Calculated properties

- PbO (lead(II) oxide) (space group P63mc), isolated sheet, 1 layer: r²SCAN+rVV10 ionization energy 4.88 eV
- GaS (gallium(II) sulfide) (space group R-3m), substitutional iridium impurity at the sulfur site, 1 in 14: r²SCAN+rVV10 substitution energy 4.20 eV
- ScPdGa4 (space group P21/m), substitutional lead impurity at the gallium site (10-fold site), 1 in 16: HSE density of states within about 0.4 eV of the Fermi level 0.247 states/eV per atom
- HfPt3S8 (space group C2/m): rVV10 calculated smallest direct gap 0.525 eV
- NaNpCO5 (space group Pmn21): r²SCAN largest spin moment on one atom 2.160 μB
- Ga5AlSb6 (space group Pmm2), substitutional tin impurity at the gallium site (site 2 of 3), 1 in 10: HSE calculated widest gap near the Fermi level 0.547 eV, calculated gap between filled and empty levels 0.000 eV
- HfTaTi2Se8 (space group Cm), neutral hydrogen at an interstitial site, 36-atom cell, from the pure elements: r²SCAN (remark: doubtful: it includes the strain energy of another functional's geometry) formation energy 1.05 eV
- Mg5AgSn4 (space group P4/mmm), (110) face, 7.0 Å film: r²SCAN (remark: doubtful) density of states within about 0.2 eV of the Fermi level 0.451 states/eV per atom
- RuInO4 (space group P2/c), (010) surface, 11.4 Å film: r²SCAN (remark: not the ground state) electron affinity 5.32 eV
- Nb2AlC MAX phase (space group P63/mmc), substitutional germanium impurity at the carbon site, 1 in 8: GGA-PBEsol substitution energy 4.28 eV
- Pt3Ni2CuAl6 (space group P2/m), substitutional iron impurity at the nickel site, 1 in 4: r²SCAN density of states within about 0.4 eV of the Fermi level 0.334 states/eV per atom, spin polarisation near the Fermi level -1.51 %, largest spin moment on one atom 1.614 μB
- PbSiGe16C2 (space group Pm): OFR2 (remark: doubtful: it includes the strain energy of another functional's geometry) formation energy 0.31 eV per atom
- La5Pt2 (space group C2/c), (001) face, 10.8 Å film: WC density of states within about 0.2 eV of the Fermi level 1.273 states/eV per atom
- TaRh2 (space group Cmmm), (100) face, 7.8 Å film: BEEF-vdW (remark: doubtful: it includes the strain energy of another functional's geometry) surface energy 2.65 J/m²
- ZrPd2Cu (space group Pmmn), (100) face, 6.8 Å film: rev-vdW-DF2 (remark: doubtful: it includes the strain energy of another functional's geometry) surface energy 1.76 J/m²
- NaGeCl3 (space group R3c): r²SCAN lattice constant a 7.145 Å, lattice constant c 19.95 Å
- TiNb2Ge (space group Cmcm): GGA-PBEsol formation energy -0.31 eV per atom
- Zn2SnGeAs4 (space group I-4): GGA-PBEsol shear modulus (Hill average) 35.12 GPa, Young's modulus (Hill average) 89.06 GPa, highest zone-centre vibration of the computed cell 255.0 cm⁻¹, energy of mixing from ZnSnAs2 and ZnGeAs2 in the I-42d structure 5.317 meV/atom, Poisson's ratio (Hill average) 0.268, longitudinal speed of sound in a polycrystal 4.516 km/s
- SrBeSbH (space group P3m1), (11-20) face, 16.8 Å film: HISS+SOC calculated smallest direct gap 2.228 eV
- CsMgInAs2 (space group C2/m), neutral missing arsenic atom (5-fold site), 30-atom cell: r²SCAN mean outward shift of the defect site's first shell of neighbours -0.062 Å, largest shift of a host atom 0.402 Å
- Ce2CuPtIn (space group Pmc21): PET-OMat-S (machine-learned potential) shear modulus (Hill average) 31.05 GPa, Young's modulus (Hill average) 81.87 GPa, highest zone-centre vibration of the computed cell 164.9 cm⁻¹, energy of mixing from Ce2Pt2In and Ce2Cu2In in the P4/mbm structure -26.71 meV/atom, Poisson's ratio (Hill average) 0.318, longitudinal speed of sound in a polycrystal 3.514 km/s
- Fe2AgS3 (space group Cmce), substitutional bismuth impurity at the sulfur site (4-fold site), 1 in 12: r²SCAN+rVV10 (remark: doubtful: it includes the strain energy of another functional's geometry) substitution energy -2.39 eV
- Cd4AsSe2I (space group I-42m): HSE calculated smallest direct gap 1.220 eV
- Zr2AuAl2 (space group P4/mbm): GGA-PBEsol density of states within about 0.4 eV of the Fermi level 0.435 states/eV per atom
- Ti7WC6N2 (space group Pm), substitutional hafnium impurity at the titanium site (site 1 of 7), 1 in 14: r²SCAN density of states within about 0.4 eV of the Fermi level 0.298 states/eV per atom
- Cu3Au-type PtNi3, (111) face, 4.2 Å film: PBEsol+SOC magnetic moment 0.61 μB per atom
- SrTeO4 (strontium tellurate) (space group P2/c), (010) face, 12.1 Å film: MACE-MPA-0 (machine-learned potential) surface energy 0.51 J/m²
- thenardite-type cadmium orthosilicate, (001) face, 11.8 Å film: r²SCAN+D3(BJ)-ATM (remark: doubtful: it includes the strain energy of another functional's geometry) surface energy 1.11 J/m²
- Zr3Rh2PdAl2In (space group Amm2): SevenNet-l3i5 (machine-learned potential) (remark: doubtful: it relaxed to a cell whose proportions differ from the given one's by over 8%) volume 18.7 Å³ per atom
- rhombohedral europium oxyfluoride, (0001) face, 6.4 Å film: WC density of states within about 0.2 eV of the Fermi level 2.095 states/eV per atom, spin polarisation near the Fermi level 100 %, largest spin moment on one atom 6.135 μB
- Sc2PBi (space group R3m): MS0 density of states within about 0.2 eV of the Fermi level 0.721 states/eV per atom, mean Fermi velocity 3.463 10⁵ m/s
- Ca4H3F5 (space group P-43m): PBEsol+D3 (remark: doubtful) electron effective mass 1.52 electron masses